Calculated properties

With HSE06 ΔSCF on r2SCAN geometries, we obtain for Pb on Ga's site in beta-Ga2O3 [C2/m] (charge -1, on the Ga site with 6 O at 1.94 to 2.07 Å, atom: Pb with 6 O at 2.28 to 2.47 Å, part of the defect) (remark: such values missed their lab check, which had only other elements; the frozen core may make Pb's shifts too large) a core-level Pb 4f binding-energy shift (relative to Pb on Ga's site at charge +1) of -2.39 eV.